Calculated properties

Task: estimate the DFT (PBEsol) result for rhombohedral Co3Pu (#166) (+1.5% biaxial strain in the (0001) plane, other dimensions held) (remark: doubtful).
Answer: net magnetic moment μ 0.4 μB/atom

Q: What does DFT (PBEsol) give for hexagonal Au3CaNi2 (#191) (on the lattice of BaAu3Ni2)?
A: The net magnetic moment μ is 0.1 μB/atom.